Calculated properties

Q: What does HSE06 give for a (100)-oriented film of cesium silver bromide CsAgBr2 (approximately 10 Å thick)?
A: The electron affinity is 2.73 eV.

Q: What does r²SCAN give for intermetallic Ni2MnGa (100) [I4/mmm, #139] (3.7-Å-thick slab) (remark: doubtful: it includes the strain energy of another functional's geometry)?
A: The surface energy is 1.84 J/m2.

Q: What does r²SCAN give for CrIr2Rh [Ama2]?
A: The net moment is 0.31 μB/atom.

Q: What does PBEsol give for the (0001) surface plane of yttrium platinum phosphide Y2Pt6P [R-3m, #166] (22.7-Å-thick slab)?
A: The surface energy is 1.16 J/m2.

Q: What does RS-DDH give for a Br dopant on an I site (BrI) (site 1 of 2) in cesium rubidium yttrium iodide CsRb2YI6 [R3, #146] (substitution level 1/18)?
A: The computed widest gap near the Fermi level is 6.100 eV and the computed gap between filled and empty levels is 6.100 eV.

Task: estimate the r²SCAN result for intermetallic Mg5Rh6Sn (010) [Cmmm, #65] (19.7-Å-thick slab).
Answer: surface energy 1.76 J/m2

Q: What does LAK give for an In dopant on a Ti site (InTi) in AlB2-type titanium diboride (substitution level 1/8)?
A: The density of states within about 0.4 eV of the Fermi level is 0.143 states/eV per atom.

Q: What does MACE-MPA-0 (machine-learned potential) give for a Bi dopant on a Se site (BiSe) (next to 1 Cu and 2 Sb) in Cu2BaSb2Se6 [P-1, #2] (substitution level 1/18)?
A: The substitution energy is 0.73 eV.

Task: estimate the optB88-vdW result for a Pt dopant on a Ge site (PtGe) in thortveitite-type indium germanate (substitution level 1/6).
Answer: computed widest gap near the Fermi level 0.731 eV and computed gap between filled and empty levels 0.731 eV
As measured, undoped In2Ge2O7 (C2/m) has a band gap of 4.43 eV.

Task: estimate the HSE06 result for a neutral vacancy on the Te sublattice (VTe) (site 3 of 3) in Cd2Pb4Se3Te3 [Cm, #8] (pure-element reservoirs, 36-atom supercell) (remark: doubtful: it includes the strain energy of another functional's geometry).
Answer: defect formation energy 2.06 eV

Task: estimate the r²SCAN+D3(BJ) result for P substituting for N (next to 2 In, 2 Sc and 2 Y) in YSc4In3N8 [C2/m] (1 in 16).
Answer: substitution energy 3.08 eV

Task: estimate the r²SCAN result for intermetallic Sc2MnPt9 [P4/mmm, #123].
Answer: density of states within about 0.4 eV of the Fermi level 0.661 states/eV per atom, spin polarisation near the Fermi level 10.98 % and largest spin moment on one atom 4.065 μB

Task: estimate the optB86b-vdW result for neutral S on the Br site (SBr) in a sheet of ZrSHBr (48-atom host supercell) (remark: doubtful).
Answer: work function 6.80 eV

Task: estimate the r²SCAN result for CsPbSb [Cmc21].
Answer: volume 43.9 Å³/atom

Task: estimate the r²SCAN result for TiMoSi4 [C2/m].
Answer: energy of formation -0.32 eV/atom

Q: What does GW (G0W0@PBE) give for a freestanding sheet of zirconium tin sulfide ZrSn2S6 [P-31m, #162] (1 monolayer)?
A: The computed smallest direct gap is 2.572 eV.

Q: What does PBEsol give for Hf2Cu3Ga [Fmmm]?
A: The density of states within about 0.4 eV of the Fermi level is 0.651 states/eV per atom.

Task: estimate the rMS-RPBEl result for scheelite-type praseodymium(III) arsenate.
Answer: largest spin moment on one atom 1.885 μB

Q: What does HSE06 give for the (11-20) surface of ScCuIn [P63/mmc] (9.0 Å film)?
A: The computed band gap is 0.00 eV.

Task: estimate the PBEsol result for Sn4Ti2SrBaO12 [I4mm, #107] (remark: doubtful: the cell and its end members may not have kept one structure).
Answer: energy of mixing from BaTiSn2O6 and SrTiSn2O6 in the P4mm structure 1.547 meV/atom

Task: estimate the PET-OMat-S (machine-learned potential) result for a Pt dopant on a Ni site (PtNi) in nickel indium telluride NiIn2Te4 [I-4, #82] (substitution level 1/5).
Answer: substitution energy 0.03 eV

Q: What does r²SCAN give for intermetallic LaCu2 [I41/amd, #141]?
A: The energy of formation is -0.19 eV/atom.

Task: estimate the r²SCAN result for a neutral vacancy on the Zr sublattice (VZr) in lithium magnesium zirconium selenide Li2MgZrSe4 [P2/m, #10] (32-atom host supercell).
Answer: mean outward shift of the defect site's first shell of neighbours 0.067 Å and largest shift of a host atom 0.130 Å

Task: estimate the LDA result for Heusler AlNi2Ta (110) (10.5-Å-thick slab).
Answer: work function 4.67 eV